Calculated properties

At the rev-vdW-DF2 level, the (101) surface of Sr2Cu6As5 (space group I4/mmm) (8.2 Å film) (remark: doubtful: the cells may differ in a second way, such as a distortion that only some of them made, so their differences needn't come from the stated change) shows a DOS within ~0.2 eV of E_F of 0.395 states/eV per atom.
According to HSEsol, the (110) surface of MoAl (space group Fd-3m) (8.7 Å film) has a DOS within ~0.2 eV of E_F of 0.460 states/eV per atom.
According to BEEF-vdW, the Ir₃Rh(100) surface (space group #139) (3.8 Å film) has a DOS within ~0.2 eV of E_F of 2.001 states/eV per atom.
According to DFT (LDA), the LaGa₃Al(100) surface (space group #107) (11.2 Å film) has a DOS within ~0.2 eV of E_F of 0.341 states/eV per atom.
At the DFT (PBEsol) level, the BaMg₂Ge₂(100) surface (space group #139) (4.6 Å film) shows a DOS within ~0.2 eV of E_F of 0.315 states/eV per atom.
At the DFT (r2SCAN) level, a sheet of Ag2TcBr6 (space group R-3) (2 layers) shows a DOS within ~0.2 eV of E_F of 1.118 states/eV per atom.
According to HSE12s, the YNi₄Sn₆(001) surface (space group #121) (13.9 Å film) has a DOS within ~0.2 eV of E_F of 0.375 states/eV per atom.
According to mBEEF, the Ta₂W(001) surface (space group #139) (19.5 Å film) has a DOS within ~0.2 eV of E_F of 0.879 states/eV per atom.
At the DFT (LDA) level, the (110) surface of Hf2MoPd (space group Fm-3m) (4.6 Å film) (remark: doubtful) shows a DOS within ~0.2 eV of E_F of 0.689 states/eV per atom.
At the hybrid DFT (HSE06) level, Sc₂Zr₂N₃ (space group #12) shows a DOS within ~0.2 eV of E_F of 0.262 states/eV per atom.
According to HSE12s, the WTi₃C₄(100) surface (space group #139) (8.6 Å film) has a DOS within ~0.2 eV of E_F of 0.192 states/eV per atom.
At the HSE12s level, a (111) film of Pd6Zn2B (about 9 Å thick (on the ordered crystal's own axes), with Rh for the outermost Pd) shows a DOS within ~0.2 eV of E_F of 0.502 states/eV per atom.
At the rev-vdW-DF2+U+SOC level, the (101) surface of GdFe2B2 (space group I4/mmm) (13.4 Å film) shows a DOS within ~0.2 eV of E_F of 0.653 states/eV per atom, a largest single-site spin moment (m_max) of 6.841 Bohr magnetons and a maximum magnitude of the site-projected orbital moment of 0.041 Bohr magnetons.
According to DFT (r2SCAN), the HfZr₅N₅(100) surface (space group #12) (14.5 Å film) has a DOS within ~0.2 eV of E_F of 0.429 states/eV per atom.
At the r2SCAN+D4 level, the CaMgGa₃(100) surface (space group #119) (6.3 Å film) (remark: doubtful: the cells may differ in a second way, such as a distortion that only some of them made, so their differences needn't come from the stated change) shows a DOS within ~0.2 eV of E_F of 0.658 states/eV per atom.
At the vdW-DF2 level, the VCr₂Pt₈(001) surface (space group #71) (5.8 Å film) shows a DOS within ~0.2 eV of E_F of 0.904 states/eV per atom, a DOS spin polarization near E_F of 35.56 % and a largest single-site spin moment (m_max) of 2.997 Bohr magnetons.
At the DFT (PBEsol) level, the (110) surface of Ta3WMo2 (space group P4/mmm) (4.5 Å film) shows a DOS within ~0.2 eV of E_F of 1.196 states/eV per atom.
According to DFT (PBEsol), a film, in (100) orientation, of YFe₄Ge₂ (about 7 Å thick, with Pb for the outermost Ge) has a DOS within ~0.2 eV of E_F of 0.930 states/eV per atom, a DOS spin polarization near E_F of -13.46 % and a largest single-site spin moment (m_max) of 1.961 Bohr magnetons.
At the hybrid DFT (HSE06) level, the TiIrPdCu(110) surface (space group #216) (4.3 Å film) shows a DOS within ~0.2 eV of E_F of 0.404 states/eV per atom.
According to DFT (LDA), the CaAgGe₂(110) surface (space group #62) (9.2 Å film) (remark: doubtful) has a DOS within ~0.2 eV of E_F of 0.339 states/eV per atom.
At the hybrid DFT (HSE06) level, the Hf₃Si₂(101) surface (space group #127) (4.8 Å film) shows a DOS within ~0.2 eV of E_F of 0.510 states/eV per atom.
According to DFT (PBEsol), the Mg₃HfPd₄(110) surface (space group #123) (11.5 Å film) has a DOS within ~0.2 eV of E_F of 0.481 states/eV per atom.
At the DFT (r2SCAN) level, the (110) surface of Sr4Mg5La (space group P4/mmm) (5.7 Å film) shows a DOS within ~0.2 eV of E_F of 0.938 states/eV per atom.
At the hybrid DFT (HSE06) level, the Nb₄AlSiC₂(11-20) surface (space group #187) (7.8 Å film) shows a DOS within ~0.2 eV of E_F of 0.432 states/eV per atom.
At the DFT (PBEsol) level, the Y₄Ga₂N(001) surface (space group #139) (14.8 Å film) shows a DOS within ~0.2 eV of E_F of 0.512 states/eV per atom.
At the hybrid DFT (HSE06) level, the ScHfZn₂(110) surface (space group #123) (4.6 Å film) shows a DOS within ~0.2 eV of E_F of 0.927 states/eV per atom.
According to MGGAC, the YSc₂Ir₃(110) surface (space group #123) (4.6 Å film) (remark: doubtful) has a DOS within ~0.2 eV of E_F of 0.355 states/eV per atom.
At the hybrid DFT (HSE06) level, the MgSc₂Ir(110) surface (space group #123) (8.8 Å film) shows a DOS within ~0.2 eV of E_F of 0.585 states/eV per atom.
At the DFT (LDA) level, the NiSn₃(0001) surface (space group #176) (7.9 Å film) (remark: doubtful) shows a DOS within ~0.2 eV of E_F of 0.554 states/eV per atom.
At the r2SCAN+SOC level, the (001) surface of Au2Cu (space group I4/mmm) (21.9 Å film) shows a DOS within ~0.2 eV of E_F of 0.264 states/eV per atom.
According to DFT (LDA), the Cs₂Rh₂NiS₄(110) surface (space group #69) (5.1 Å film) has a DOS within ~0.2 eV of E_F of 0.830 states/eV per atom, a DOS spin polarization near E_F of -3.81 % and a largest single-site spin moment (m_max) of 0.353 Bohr magnetons.
At the r2SCAN+rVV10 level, the (10-11) surface of Co3Cu2 (space group R-3m) (8.5 Å film) shows a DOS within ~0.2 eV of E_F of 0.624 states/eV per atom, a DOS spin polarization near E_F of -53.77 % and a largest single-site spin moment (m_max) of 2.033 Bohr magnetons.